Calculated properties

We ran r²SCAN+SOC on Au₆Ga₄Sr [P6̄m2] and found that its electronic DOS in a window of about ±0.4 eV centered on the Fermi energy is 0.320 states/eV per atom.
When Ge_Sb in P₂SbSr₄ [I4̄2d] (sublattice concentration 1/4) is calculated with HSE06, the electronic DOS in a window of about ±0.4 eV centered on the Fermi energy is 0.493 states/eV per atom.
When Si substituting for Ni (site 1 of 2) in SrNi4O8 [R-3m] (1 in 8) is calculated with PBEsol, the electronic DOS in a window of about ±0.4 eV centered on the Fermi energy is 0.526 states/eV per atom, the spin polarization around the Fermi energy is 51.65 %, the total spin magnetic moment of the cell is 3.91 Bohr magnetons and the maximum spin magnetic moment on a single atom is 0.972 Bohr magnetons.
We ran r²SCAN on Heᵢ[0] in HfSc₂TiZr₄ [P4/mmm] (32 atoms per supercell) and found that its electronic DOS in a window of about ±0.4 eV centered on the Fermi energy is 1.302 states/eV per atom.